Computed values

1. gas-phase protolysis Hf(N(CH3)2)3Cp + HCOOH → Hf(N(CH3)2)2(HCOO)Cp + HN(CH3)2: ωB97M-V//ωB97X-D3(BJ) (remark: this method missed its lab check on transition metals' reaction enthalpies) heat of reaction ΔH at 298 K -106.8 kJ/mol, Gibbs free energy of the products relative to the reactants at 100 °C and 1 bar -102.1 kJ/mol, Gibbs free energy of the products relative to the reactants at 200 °C and 1 bar -101.4 kJ/mol, Gibbs free energy of the products relative to the reactants at 300 °C and 1 bar -100.7 kJ/mol, Gibbs free energy of the products relative to the reactants at 400 °C and 1 bar -100.0 kJ/mol
2. metathesis reaction SiHCl2CH2CH3 + Zn(C2H5)2 → SiCl2(CH2CH3)2 + ZnH(C2H5) in the gas phase: PW6B95-D3(BJ)//ωB97X-D3(BJ) (remark: not checked against measurements) heat of reaction ΔH at 298 K -40.2 kJ/mol
3. reaction of MoCl4 with CH3CH2OH to form Mo(CH3CH2O)Cl3 and HCl in the gas phase: r2SCAN-D4//ωB97X-D3(BJ) (remark: the same calculation in ωB97M-V missed its lab check on transition metals' reaction enthalpies) heat of reaction ΔH at 298 K 8.2 kJ/mol
4. reaction of WCl5 with CH3CH2OH to form W(CH3CH2O)Cl4 and HCl in the gas phase: PBE0-D3(BJ)//ωB97X-D3(BJ) (remark: the same calculation in ωB97M-V missed its lab check on transition metals' reaction enthalpies; strong spin-orbit coupling is left out) heat of reaction ΔH at 298 K -45.3 kJ/mol
5. metathesis reaction IrCl3 + SiH2I2 → IrCl2I + SiH2ClI in the gas phase: PBE0-D3(BJ)//ωB97X-D3(BJ) (remark: not checked against measurements; strong spin-orbit coupling is left out) heat of reaction ΔH at 298 K -65.8 kJ/mol
6. gas-phase oxidative addition of HF to Rh(Me-amd)(CO)2 to give RhH(Me-amd)F(CO)2, Me-amd: N,N'-dimethylacetamidinate: PW6B95-D3(BJ)//ωB97X-D3(BJ) (remark: the same calculation in ωB97M-V missed its lab check on transition metals' reaction enthalpies; a species has a lower, rearranged form) heat of reaction ΔH at 298 K 63.5 kJ/mol
7. gas-phase ligand exchange MoHCp(CO)3 + SiH3N(CH3)2 → Mo(N(CH3)2)Cp(CO)3 + SiH4: ωB97M-V//ωB97X-D3(BJ) (remark: not checked against measurements) heat of reaction ΔH at 298 K 124.8 kJ/mol, Gibbs free energy of the products relative to the reactants at 100 °C and 1 bar 138.3 kJ/mol, Gibbs free energy of the products relative to the reactants at 200 °C and 1 bar 142.1 kJ/mol, Gibbs free energy of the products relative to the reactants at 300 °C and 1 bar 145.9 kJ/mol, Gibbs free energy of the products relative to the reactants at 400 °C and 1 bar 149.7 kJ/mol
8. the gas-phase protolysis Ru(OH)F4 + H2O → Ru(OH)2F3 + HF: PBE0-D3(BJ)//ωB97X-D3(BJ) (remark: the same calculation in ωB97M-V missed its lab check on transition metals' reaction enthalpies) heat of reaction ΔH at 298 K -19.3 kJ/mol
9. gas-phase abstraction MoH2(EtCp)2 + NH2 → MoH(EtCp)2 + NH3: r2SCAN-D4//ωB97X-D3(BJ) (remark: the same calculation in ωB97M-V missed its lab check on transition metals' reaction enthalpies) heat of reaction ΔH at 298 K -150.6 kJ/mol
10. the gas-phase ligand exchange ScBr3 + GeH4 → ScHBr2 + GeH3Br: PW6B95-D3(BJ)//ωB97X-D3(BJ) (remark: not checked against measurements) heat of reaction ΔH at 298 K 149.4 kJ/mol
11. gas-phase abstraction Cu(P(CH3)3)(acac) + NH2 → Cu(CH3C(O)CHC(CH2)O)(P(CH3)3) + NH3, acac: acetylacetonate: ωB97M-V//ωB97X-D3(BJ) (remark: this method missed its lab check on transition metals' reaction enthalpies) heat of reaction ΔH at 298 K -50.9 kJ/mol, Gibbs free energy of the products relative to the reactants at 100 °C and 1 bar -51.0 kJ/mol, Gibbs free energy of the products relative to the reactants at 200 °C and 1 bar -51.4 kJ/mol, Gibbs free energy of the products relative to the reactants at 300 °C and 1 bar -51.8 kJ/mol, Gibbs free energy of the products relative to the reactants at 400 °C and 1 bar -52.3 kJ/mol
12. gas-phase abstraction by CH3 from Ru(cymene)(chd), giving Ru(cyclo[C(CH(CH2)(CH3))CHCHC(CH3)CHCH])(chd) and CH4, chd: 1,3-cyclohexadiene, cymene: p-cymene: ωB97M-V//ωB97X-D3(BJ) (remark: this method missed its lab check on transition metals' reaction enthalpies) heat of reaction ΔH at 298 K -15.4 kJ/mol, Gibbs free energy of the products relative to the reactants at 100 °C and 1 bar -15.5 kJ/mol, Gibbs free energy of the products relative to the reactants at 200 °C and 1 bar -15.5 kJ/mol, Gibbs free energy of the products relative to the reactants at 300 °C and 1 bar -15.4 kJ/mol, Gibbs free energy of the products relative to the reactants at 400 °C and 1 bar -15.4 kJ/mol
13. gas-phase conversion of SiH2I2 to SiHI2SiCl3 via silylation by Si2Cl6 with release of SiHCl3: PW6B95-D3(BJ)//ωB97X-D3(BJ) (remark: not checked against measurements) heat of reaction ΔH at 298 K -11.8 kJ/mol
14. insertion reaction HfF4 + SiHCl → Hf(SiHClF)F3 in the gas phase: CCSD(T)//ωB97X-D3(BJ) (remark: the same calculation in ωB97M-V missed its lab check on transition metals' reaction enthalpies; an atom bridges the metal and another atom in the product) heat of reaction ΔH at 298 K -96.3 kJ/mol
15. Si(CH3)3(N(CH3)2)(g) + CH3CH2OH(g) → Si(CH3)3(OCH2CH3)(g) + HN(CH3)2(g): ωB97M-V//ωB97X-D3(BJ) heat of reaction ΔH at 298 K -50.7 kJ/mol, Gibbs free energy of the products relative to the reactants at 100 °C and 1 bar -50.7 kJ/mol, Gibbs free energy of the products relative to the reactants at 200 °C and 1 bar -50.3 kJ/mol, Gibbs free energy of the products relative to the reactants at 300 °C and 1 bar -49.8 kJ/mol, Gibbs free energy of the products relative to the reactants at 400 °C and 1 bar -49.1 kJ/mol
16. the gas-phase oxidative addition PtCl2(CO) + Cl2 → PtCl4(CO): PW6B95-D3(BJ)//ωB97X-D3(BJ) (remark: the same calculation in ωB97M-V missed its lab check on transition metals' reaction enthalpies) heat of reaction ΔH at 298 K -43.0 kJ/mol